First-principles data

Task: estimate the DFT-r2SCAN result for a Ca atom occupying a La lattice site (next to 7 Br and 2 Cl) in monoclinic LaBr2Cl [Pm] (25% Ca-doped).
Answer: net spin moment of the cell 1 μB and largest spin moment on one atom 0.312 μB